{"compound": "ZrPt4Au4", "space_group": "I4/mmm", "method": "DFT (PBEsol)", "DOS near E_F (about ±0.4 eV) [states/eV per atom]": 0.350}
{"compound": "Al3CuNiPt3", "space_group": "R3, rhombohedral", "system": "neutral Pt-on-Ni antisite, supercell size: 32 atoms", "method": "DFT (PBEsol)", "DOS near E_F (about ±0.4 eV) [states/eV per atom]": 0.411}
{"compound": "LaYSbBi", "space_group": "R3m", "system": "Se substituting for Sb, 1 in 7", "method": "DFT (PBEsol)", "DOS near E_F (about ±0.4 eV) [states/eV per atom]": 0.193}
{"compound": "UMn4P2", "space_group": "P42/mnm", "method": "v2-sregTM", "DOS near E_F (about ±0.4 eV) [states/eV per atom]": 1.402}